Simulation summary

[r2SCAN+rVV10] TiO₂(101) [I4₁/amd]/ScAlN₂(100) [wurtzite (11-20)]: work of separation = 1.64 J/m², shortest distance across = 1.83 Å, interface dipole = 2.01 eV
[r2SCAN+rVV10] I41/amd Mg2NF(101) on P63/m Si3N4(10-10): work of separation = 2.11 J/m², shortest distance across = 1.71 Å, interface dipole = -1.81 eV
[r2SCAN+rVV10] KBr(110)/GaP(110): work of separation = 0.318 J/m², shortest distance across = 2.55 Å, interface dipole = -2.14 eV
[r2SCAN+rVV10] ZnTe(100)/SrMg₂As₂(101̄1): work of separation = 0.713 J/m², shortest distance across = 2.42 Å, interface dipole = 1.23 eV
[r2SCAN+rVV10] Sn(100) on ZrN(001) (rock salt structure): work of separation = 1.60 J/m², work of adhesion (at most twice the metal's surface energy) = 1.19 J/m², contact angle = 0 degrees, spacing = 2.75 Å
[r2SCAN+rVV10] ScS(100)/NdSb(100): work of separation = 0.718 J/m², shortest distance across = 3.07 Å, contact potential = -1.14 eV
[r2SCAN+rVV10] Fm-3m Na2Te(110) on F-43m BN(110): work of separation = 0.553 J/m², shortest distance across = 2.45 Å, interface dipole = -1.14 eV
[r2SCAN+rVV10] Rh(001) on SrHfO₃(001) (orthorhombic perovskite structure) (remark: this method failed a lab check: a work of adhesion's change between two substrates): work of separation = 1.75 J/m², work of adhesion (at most twice the metal's surface energy) = 1.75 J/m², contact angle = 116 degrees
[r2SCAN+rVV10] Nb(110)/MoP(101̄1), coincidence cell 4: work of separation = 4.62 J/m², shortest distance across = 2.51 Å, contact potential = 0.304 eV
[r2SCAN+rVV10] HfSiO₄(110)/BaS(100): work of separation = 0.375 J/m², shortest distance across = 2.84 Å, interface dipole = 0.369 eV
[r2SCAN+rVV10] P42/mnm MgH2(110) on Cmc21 Si2N2O(110): work of separation = 1.71 J/m², shortest distance across = 1.48 Å, interface dipole = 0.287 eV
[r2SCAN+rVV10] VRh₃(100)/SrTiO₃(100) (remark: this method failed a lab check: work of separation): work of separation = 3.45 J/m²
[r2SCAN+rVV10] SrF₂(111)/cubic ZrO₂(111): work of separation = 0.806 J/m², shortest distance across = 2.07 Å, interface dipole = -1.03 eV
[r2SCAN+rVV10] hexagonal MoS₂(0001)/TiO₂(101) [P4₂/mnm]: work of separation = 0.376 J/m², shortest distance across = 2.97 Å, interface dipole = -0.172 eV
[r2SCAN+rVV10] Co₂MnSi(110)/orthorhombic SrZrO₃(001) (remark: this method failed a lab check: work of separation): work of separation = 1.51 J/m²
[r2SCAN+rVV10] Fm-3m NaCl(100) on Cmc21 Rb2S3(010): work of separation = 0.331 J/m², shortest distance across = 2.90 Å, interface dipole = 0.809 eV